First-principles data

Pd5GaSe (P4/mmm) | r²SCAN | volume 16 Å³/atom
rhombohedral lanthanum orthochromite, temperature: 600 | Boltzmann equation in the hybrid HSE06 | mean width of the phonons, as a share of their frequency, at 600 K by the Boltzmann equation in HSE06 6.63 % | share of the lattice thermal conductivity that is tunnelling between modes at 600 K by the Boltzmann equation in HSE06 29.57 %
Ti5ON4 (P63/mmc) | r²SCAN | net moment 0.0 μB/atom
PbSn2O5 (Pbam) | r²SCAN | volume 14 Å³/atom
Hf(TeO3)2 (P21/c) | r2SCAN+rVV10 | shear modulus 26 GPa | Young's modulus 59 GPa
RbSc5Te8 (C2/m), (20-1) surface | r²SCAN (remark: may be polar) | surface energy 0.3 J/m2
Sr5Ge2N6 (C2/c), (20-1) surface | r²SCAN | surface energy 1.0 J/m2
MoPt2 (Immm) | r²SCAN | shear modulus 146 GPa | Young's modulus 377 GPa